Simulation summary

Calculations on Pd5Cd2Tl (space group I4/mmm) (compare: mixture) with LDA against the same mixture relaxed again yield a formation energy with respect to competing phases (LDA) of 6 meV per atom.

With DFT (r2SCAN), we obtain for tetragonal Nb2FeB2(310) (space group P4/mbm) a surface energy σ of 3.23 J m-2.

With DFT (r2SCAN), we obtain for orthorhombic Fe7Ni5(201) (space group Cmmm) a surface energy σ of 2.29 J m-2.

With r²SCAN+rVV10, we obtain for orthorhombic ZnGaAsS(010) (space group Pca21) (against: water) a semi-local DFT ionization potential (IP) of 5.40 eV and an EA (semi-local DFT) of 3.40 eV.